Computed values

orthorhombic La4Se3O4 [#38] (-2.4% biaxial strain in the (010) plane) was studied in r2SCAN, where its d_max from O to its first coordination shell equals 2.448 Å and its lattice strain Δd/d_0 of the (010) planes equals 1.574 %. Sr2Sc2O5 [C2/m] (at 10 GPa) was studied in SevenNet-0 (machine-learned potential), where its volume per atom equals 13.3 Å³ per atom.